CsAuF6 [R-3] was studied in DFT-r2SCAN, where its highest polar longitudinal frequency equals 654 cm-1. SrFe2OS2 [Pmmn] was studied in r²SCAN and HSE06, where its highest polar longitudinal frequency equals 688 cm-1. BaHI [P4/nmm] was studied in r²SCAN and r²SCAN+rVV10, where its highest polar longitudinal frequency equals 914 cm-1. Ba2PbB6O12 [R-3c, rhombohedral] was studied in DFT-r2SCAN, where its highest polar longitudinal frequency equals 1504 cm-1. Within DFT-r2SCAN, Au2(Se2O5)(SeO3)2 [C2/c] is found to have a highest polar longitudinal frequency of 914 cm-1. MgBe2Se3 [Cc, monoclinic] was studied in DFT-r2SCAN, where its highest polar longitudinal frequency equals 533 cm-1. ZnGeSe2 [P3m1, trigonal] was studied in r²SCAN and r²SCAN+rVV10, where its highest polar longitudinal frequency equals 245 cm-1. Within r²SCAN+U and HSE06, BaMoF5 [C2/c, monoclinic] is found to have a highest polar longitudinal frequency of 597 cm-1.